Q: What does r²SCAN-D4/SMD//B3LYP-D4 give for Hf–O bond cleavage in Hf(OH)₃-OHf(OH)₃ (a cluster model of HfO₂) by OH⁻ in aqueous solution (4 extra explicit H2O, [etchant] = 1 M, hydrolysis pathway) (remark: this method missed its lab check; includes the metal's uptake of water; the metal may hold too few waters; forms with a further bridge, which can be much lower, were left out)?
A: The relative Gibbs energy of the pre-reactive complex (25 °C, separated reactants as zero) is -107.5 kJ mol⁻¹, the Gibbs energy of activation Δ‡G from separated reactants (hafnium–oxygen bond cleavage, T = 25 °C) is -62.2 kJ mol⁻¹ and the G(product complex) − G(separated reactants) at 25 °C is -91.7 kJ mol⁻¹.